Calculated properties

Within rev-vdW-DF2, RuO(chd) adsorbed on Ru(0001) (chd: 1,3-cyclohexadiene) is found to have a minimum Ru(ads)-Ru(surf) bond distance of 2.35 angstrom, a shortest C–Ru bond length between adsorbate and surface of 2.19 angstrom, a shortest H–Ru bond length between adsorbate and surface of 2.00 angstrom, a shortest O–Ru bond length between adsorbate and surface of 1.99 angstrom, a longest C–C bond in the adsorbed species of 1.53 angstrom and a Ru–C bond length in the adsorbate of 2.08 angstrom.